First-principles data

Y/Al co-doped BaTiO3 perovskite (4 Y replacing Ba and 4 Al replacing Ti per 8 f.u.), disorder modeled by one quasirandom supercell at zero stress by r²SCAN+rVV10 (remark: not checked against measurements) → energy with respect to 0.5 BaTiO3 + 0.5 YAlO3 in their perovskite phases 467.0 meV per formula unit